HfTiS2Se2 in P2/m, no. 10 by PBE+D3(BJ) → average spacing between adjacent layers 5.851 angstrom
SnHgSe2 in Cm, no. 8 by PBE+D3(BJ) → average spacing between adjacent layers 4.352 angstrom
CrMnP2S6 in C2 by rev-vdW-DF2 → average spacing between adjacent layers 6.265 angstrom
BiSbSeTe2 in C2/m by PBE+D3(BJ) → average spacing between adjacent layers 9.845 angstrom
WMoS2Se2 in Pm, no. 6 by PBE+D3(BJ) → average spacing between adjacent layers 6.182 angstrom
Cd2ZnCl6 in C2/m, no. 12 by PBE+D3(BJ) → average spacing between adjacent layers 5.824 angstrom
WMoS3Se in Pm, no. 6 by PBE+D3(BJ) → average spacing between adjacent layers 6.121 angstrom
SnGeSe4 in P2/m, no. 10 by PBE+D3(BJ) → average spacing between adjacent layers 5.918 angstrom
PdTaNbS6 in Cm, no. 8 by PBE+D3(BJ) → average spacing between adjacent layers 5.684 angstrom
NbOBrI in C2, no. 5 by PBE+D3(BJ) → average spacing between adjacent layers 6.915 angstrom
SnGeS2Se2 in Pm, no. 6 by PBE+D3(BJ) → average spacing between adjacent layers 5.863 angstrom
SnPtSe4 in P2/m, no. 10 by PBE+D3(BJ) → average spacing between adjacent layers 5.346 angstrom
InAl2GaSe6 in Cm, no. 8 by PBE+D3(BJ) → average spacing between adjacent layers 8.341 angstrom
AlSe in C2/m, no. 12 by r2SCAN+D3(BJ) → average spacing between adjacent layers 5.515 angstrom
Sn2Pt2S7Se in Cm, no. 8 by r2SCAN+D3(BJ) → average spacing between adjacent layers 5.773 angstrom
Sn3Ge5S4Se4 in Pm, no. 6 by r2SCAN+rVV10 → average spacing between adjacent layers 11.01 angstrom
TaTi2Se6 in C2/m, no. 12 by r2SCAN+rVV10 → average spacing between adjacent layers 6.156 angstrom
Ga3Te2Se in Cm, no. 8 by PBE+D3(BJ) → average spacing between adjacent layers 7.220 angstrom
In2TeSe in Cm, no. 8 by r2SCAN+D3(BJ) → average spacing between adjacent layers 8.744 angstrom
MgZnI4 in P2/m, no. 10 by PBE+D3(BJ) → average spacing between adjacent layers 6.763 angstrom
WMoS2Te2 in Cm, no. 8 by PBE+D3(BJ) → average spacing between adjacent layers 6.392 angstrom
MgZnBr4 in P2/m by PBE+D3(BJ) → average spacing between adjacent layers 6.243 angstrom
InGaSe2 in C2/m by PBE+D3(BJ) → average spacing between adjacent layers 4.429 angstrom
CuGaI4 in C2/m, no. 12 by PBE+D3(BJ) → average spacing between adjacent layers 6.661 angstrom